crystal  symmetry  functional  average Bader charge of S [e]
C24H38N4NiO4P2S4  No. 2  r2SCAN+rVV10  -0.95